At the HSE06 hybrid DFT level, orthorhombic BaZrTe3 (barium zirconium telluride) [Pnma] (remark: k-mesh untested) shows an a-axis lattice thermal conductivity at 300 K (BTE, HSE06) of 0.85 W/m·K, a κ_lat along the b axis at 300 K from the phonon Boltzmann equation in HSE06 of 1.99 W/m·K, a BTE-predicted c-direction phonon thermal conductivity κ_ph at 300 K in HSE06 of 0.68 W/m·K, a mean phonon thermal conductivity κ_ph at 300 K for isotopically pure material (Boltzmann transport, HSE06) of 1.18 W/m·K and a κ_L along the highest-κ_L direction (BTE, HSE06, 300 K) of 1.99 W/m·K.